Simulation summary

- amorphous-phase In2O3, O atom (bonded to 3 In; 3.72 Å from the defect) at interstitial H (charge -1; as a hydroxyl; nearest metals In at 2.9 Å, In at 2.9 Å, In at 2.9 Å, In at 3.0 Å and In at 3.0 Å): r²SCAN (remark: not checked against measurements; a learned potential made the glass; it may ionize in a larger cell; metals trap two of the electrons, and in HSE06 such forms are almost never as stable as charge +1; includes a lasting rearrangement of the glass; without the cell's charged background, about 0.2 eV higher per unit of positive charge; with the core hole its sign may differ) initial-state O 1s binding-energy shift (relative to its element's mean in the defect-free film) -0.20 eV, initial-state O 1s binding-energy shift (relative to the same atom without the defect) -0.02 eV
- methylated a-SiO2 (SiOCH model) with 2.8 Si-CH3 and 1.4 OH per nm², MoO2Cl2 adsorbed on a full inhibitor layer of trimethoxy(propyl)silane (bound by Si(nPr)(OMe)3 + H* → SiC5H13O2* + CH4O; 0.7 per nm²), 1.45 nm² of surface per supercell: HSE06-D3(BJ)//r²SCAN+rVV10 (remark: not checked against measurements; one patch of a glass that a learned potential made; the slab may have a lower form) molecular adsorption energy (negative if bound) -0.55 eV
- MnP-type NiSi, Ni-site Zr: RPBE (remark: not checked against measurements) lowest principal value of the elastic dipole (positive if it expands the crystal) 14.1 eV, middle principal value of the elastic dipole (positive if it expands the crystal) 15.4 eV, highest principal value of the elastic dipole (positive if it expands the crystal) 18.5 eV
- alpha-quartz GeO2 [P3121], N on O's site, charge -1, atom: Ge with 1 N at 1.75 Å and 3 O at 1.79 to 1.80 Å, 1.8 Å from the defect: HSE06 ΔSCF on r²SCAN geometries (remark: such values missed their lab check) core-level Ge 2p binding-energy shift (relative to the perfect crystal) -1.75 eV
- dissociation of adsorbed N2H4 into adsorbed NH2NH and H on (CH3)3CN-precovered Mo(110) (1.7 (CH3)3CN per nm²), slab area 1.75 × 10⁻¹⁴ cm² per cell: rev-vdW-DF2 (remark: this method missed its lab check on clean surfaces' barriers; the clean surface's cell may differ in width) energy of the transition state less that on the clean surface, both relative to the gas 0.03 eV
- F⁻ attack on a Si(CH3)3-NHSiH3 cluster representing SiCN with Si–N bond rupture in aqueous medium, extra explicit H2O: 3, etchant: 1 mol/L, pathway: direct, no adduct: ωB97M-V/SMD//B3LYP-D4 (remark: this method missed its lab check; the change with temperature is unreliable; ωB97M-V's Si-N barriers are far below those from measured etch rates) Gibbs energy barrier at 80 °C (largest rise from the reactants or any minimum reached first) 116.2 kJ/mol, log10 of the Eyring rate per bond in s⁻¹ (80 °C, 1 mol/L of etchant) -4.3
- clean TiN(100) surface, surface Ti atom (bonded to 5 N, and to N of the adsorbate; 0.1 Å below the adsorbate-free surface's top heavy atom) beside intact adsorbed NH3, adsorption density 0.86 nm⁻²: RPBE ΔSCF on r²SCAN+rVV10 geometries (remark: its lab check passed, but had no case like this) core-level Ti 2p3/2 binding-energy shift (relative to the substrate's own line) 0.12 eV
- Si(001)-(2×1) surface covered with adsorbed hydrogen, band of the Si-B stretch of BH2 bonded to two Si (mixed with the wag of BH2 bonded to two Si; motion of the slab's own bonds; the higher in wavenumber of 2 such; one mode per cell) at the reacting site after the step BH3(g) + H* → BH2* + H2(g) (at a surface Si atom), computational cell 2.4 nm² in area: rev-vdW-DF2 (remark: the product may have lower forms) mean length of the stretching bonds 1.938 Å
- gas-phase ligand-exchange reaction TaF5 + SiH2Cl2 → TaClF4 + SiH2ClF: transition-state theory with Eckart tunneling on r²SCAN-D4//ωB97X-D3(BJ) (remark: not checked against measurements) log10 of the rate constant in cm³ molecule⁻¹ s⁻¹ (100 °C, high-pressure limit) -19.6, log10 of the rate constant in cm³ molecule⁻¹ s⁻¹ (200 °C, high-pressure limit) -18.6, log10 of the rate constant in cm³ molecule⁻¹ s⁻¹ (300 °C, high-pressure limit) -17.8, log10 of the rate constant in cm³ molecule⁻¹ s⁻¹ (400 °C, high-pressure limit) -17.3
- gaseous GaH3(py), name: trihydrido(pyridine)gallium: ωB97M-V//ωB97X-D3(BJ) change in the cation's energy on relaxing from the neutral's geometry -1.01 eV, change in the anion's energy on relaxing from the neutral's geometry -0.27 eV
- Ru(chd)(CO)3 adsorbed on Ru(0001) precovered with 3.8 NH per nm², 1.59 nm² cell, chd: 1,3-cyclohexadiene: RPBE//rev-vdW-DF2 (remark: the same calculation in rev-vdW-DF2 missed its lab check on clean surfaces) adsorption energy (negative if bound) -0.54 eV, change in adsorption energy from the clean surface (positive if weaker) 0.65 eV
- clean 2×1-reconstructed Si(001) surface with one Ge atom at the nearest like surface site to which the reaction site is not bonded, reaction BH3(g) → BH2* + H* (dissociative adsorption) at the two atoms of one dimer (bare Si and bare Si), slab model with a 2.36 nm² lateral cell: r²SCAN+rVV10 zero-point correction to the activation barrier (from the adsorbed state) -0.05 eV, zero-point correction to the transition-state energy (relative to the separated reactants) 0.06 eV, zero-point correction to the adsorption energy before reaction 0.10 eV, zero-point correction to the reaction energy (from the separated reactants to the product) 0.07 eV